{"formula": "HoRhGe2", "sg": "Immm", "xc": "r²SCAN", "remark": "4f moments left out", "net magnetization [μB per atom]": 0.0}
{"formula": "Lu3S4", "sg": "Cmmm", "case": "spin-orbit: if heavy", "xc": "the Boltzmann equation for a metal (r2SCAN, scaled by Ziman's formula, with PBEsol's spin-orbit correction)", "phonon-limited resistivity at 77 K from the Ziman formula (r2SCAN, including any spin-orbit correction) [μΩ·cm]": 3.81}
{"formula": "PbS3", "sg": "P2_1/m", "xc": "AMSET (r2SCAN's bands fitted to HSE06's, with spin-orbit coupling)", "fraction of hole scattering due to polar phonons in the pure crystal at 300 K [%]": 98, "best-to-worst-axis S²σ ratio at 300 K from AMSET, at the hole concentration that maximises the best-axis S²σ": 8.5, "(S²σ)_max for hole doping along the highest-PF axis (AMSET, T = 300 K) [μW/(cm K²)]": 15.1, "AMSET electrical conductivity at 300 K for a hole concentration of 10¹⁹ cm⁻³ [S/cm]": 298, "μp from AMSET at 300 K and 10¹⁹ holes/cm³ [cm²/(V s)]": 186}
{"formula": "Li3InP2(1 0 1) surface", "sg": "P4_2/nmc", "xc": "r²SCAN", "surface energy γ [J m⁻²]": 0.5}
{"formula": "La2GaAlO6", "sg": "P21/c", "xc": "HSE06", "heat of formation [eV/atom]": -3.1}
{"formula": "Rb7Na3Er4(IO3)F21", "sg": "R3", "xc": "HSE06", "remark": "4f levels left out", "calculated E_gap [eV]": 6.5}
{"formula": "Cs2Te3(0 1 0) surface", "sg": "Cmc2_1", "xc": "r2SCAN+rVV10", "surface energy γ [J m⁻²]": 0.2}
{"formula": "iron ditelluride(1 1 0) surface", "sg": "Pa-3", "xc": "r²SCAN", "surface energy γ [J m⁻²]": 0.4}